First-principles data

| Crystal | Case | Method | Remark | ⁷¹Ga C_Q [MHz] | η (EFG) |
|---|---|---|---|---|---|
| amorphous InGaZnO4 | Ga atom (bonded to 4 O; 3.33 Å from the defect) at interstitial H (charge -1; as H on metal; nearest metals Zn at 1.6 Å, Ga at 1.8 Å, Ga at 2.7 Å, In at 3.1 Å and Ga at 3.3 Å) | DFT-r2SCAN | such values missed their lab check; a learned potential made the glass; usually not the lowest form at this charge | 6.9 | 0.65 |